H3O⁺-mediated Si–N hydrolysis in the SiN_x cluster model Si(NHSiH3)2F-NHSiH3 in aqueous acid, explicit solvation by 3 further H2O, 1 mol dm⁻³ etchant, by an associative mechanism; PBE0-D3(BJ)/SMD//B3LYP-D4 (remark: this method missed its lab check); G(INT3, adduct) − G(separated reactants) at 25 °C: 31.3 kJ mol⁻¹; ΔG(separated reactants → adduct Int4) at 25 °C: 9.9 kJ mol⁻¹
Si–N bond-breaking reaction between OH⁻ and a cluster mimicking silicon nitride (Si(OH)3-NH2) under aqueous conditions, explicit solvation by 2 further H2O, 1 mol dm⁻³ etchant, by an associative mechanism; LC-ωPBE-D3(BJ)/SMD//B3LYP-D4 (remark: this method missed its lab check); G(INT3, adduct) − G(separated reactants) at 25 °C: -4.9 kJ mol⁻¹; ΔG(TS4) vs. separated reactants (Si–N cleavage, 25 °C): 1.1 kJ mol⁻¹; Gibbs free energy of the product complex relative to the separated reactants at 25 °C: -57.9 kJ mol⁻¹
acid hydrolysis of the Si–N bond of Si(NH2)2-NH in the Si(NH2)2NH(SiH2NH)3 ring (silicon nitride cluster model) with H3O⁺ in aqueous solution, explicit solvation by 3 further H2O, 1 mol dm⁻³ etchant, by an associative mechanism; LC-ωPBE-D3(BJ)/SMD//B3LYP-D4 (remark: this method missed its lab check); G(INT3, adduct) − G(separated reactants) at 25 °C: -43.2 kJ mol⁻¹; ΔG(separated reactants → adduct Int4) at 25 °C: -41.9 kJ mol⁻¹; ΔG(TS4) vs. separated reactants (Si–N cleavage, 25 °C): -30.4 kJ mol⁻¹; Gibbs free energy of the product complex relative to the separated reactants at 25 °C: -105.0 kJ mol⁻¹
HF-induced splitting of the Si–N bond in a water-solvated silicon nitride cluster (SiF3-NHSiH3), 1 explicit waters beyond the reactants, c(etchant) = 1 mol/L, associative; DLPNO-CCSD(T)/CBS//B3LYP-D4 plus ωB97M-V/SMD solvation (remark: this method missed its lab check); G(INT3, adduct) − G(separated reactants) at 25 °C: -35.4 kJ mol⁻¹; Gibbs free energy of the product complex relative to the separated reactants at 25 °C: -57.7 kJ mol⁻¹
Si–O bond cleavage in SiF3-OSn(OH)3 (tin silicate cluster model) by HF in aqueous solution, explicit solvation by 3 further H2O, 1 mol dm⁻³ etchant, by an associative mechanism; ωB97M-V/C-PCM//B3LYP-D4 (remark: this method missed its lab check; includes the metal's uptake of water; the metal may hold too few waters; forms with a further bridge, which can be much lower, were left out); G(INT3, adduct) − G(separated reactants) at 25 °C: -53.9 kJ mol⁻¹; G_rel of TS4 (Si-O scission, H transfer, T = 25 °C, isolated reactants as zero): -23.7 kJ mol⁻¹; Gibbs free energy of the product complex relative to the separated reactants at 25 °C: -42.3 kJ mol⁻¹
the aqueous cleavage of the Ti-O bond of Ti(OH)F2-OTi(OH)3 (a cluster model of TiO2) by H2O2 (keeping its O-O bond), 3 further explicit waters, etchant at 1 mol/L, a path on which the metal first binds the new group; ωB97M-V/SMD//B3LYP-D4 (remark: this method missed its lab check; includes the metal's uptake of water; the metal may hold too few waters; forms with a further bridge, which can be much lower, were left out); ΔG(separated reactants → Int3, 25 °C) with the bond unbroken and a new metal-bound group other than H₂O: -55.3 kJ mol⁻¹; ΔG(TS4) vs. separated reactants (Ti–O cleavage, 25 °C): -17.0 kJ mol⁻¹; Gibbs free energy of the product complex relative to the separated reactants at 25 °C: -40.4 kJ mol⁻¹
2HF-mediated cleavage of the Si–O bond in the SiO_xN_y cluster Si(NH2)2(OH)–OSiH3 in aqueous solution, associative mechanism, 3 additional explicit waters, preformed etchant complex at 1 mol/L; r2SCAN-D4/SMD//B3LYP-D4 (remark: this method missed its lab check); G(INT3, adduct) − G(separated reactants) at 25 °C: -84.7 kJ mol⁻¹; ΔG(TS4) vs. separated reactants (H transfer, 25 °C): -56.7 kJ mol⁻¹; ΔG(separated reactants → adduct Int4) at 25 °C: -66.6 kJ mol⁻¹; relative free energy ΔG of the Si–O bond-breaking transition state TS5 at 25 °C (separated reactants taken as zero): -51.8 kJ mol⁻¹; Gibbs free energy of the product complex relative to the separated reactants at 25 °C: -107.7 kJ mol⁻¹